DFT (r2SCAN) predicts that HP-clinoenstatite magnesium metasilicate (temperature: 600 K) has a lattice thermal conductivity of 6.3 W/m·K, a phonon thermal conductivity of the isotopically pure crystal of 6.3 W/m·K, a phonon thermal conductivity for a grain size of 100 nm of 5.1 W/m·K, a lattice thermal diffusivity αL of 1.8 mm²/s, a heat capacity at constant volume (Cv) of 3.57 MJ/(m³ K) and a specific-heat-weighted anharmonic phonon linewidth in percent of frequency of 2.3.
DFT (r2SCAN) gives trigonal Cs4Au6S5 (P31m, No. 157) a powder SHG coefficient of 3.45 pm/V, a largest nonlinear optical coefficient d with fundamental and second harmonic polarised in the same direction of 8.01 pm/V and a Miller's ratio of 0.088 pm/V.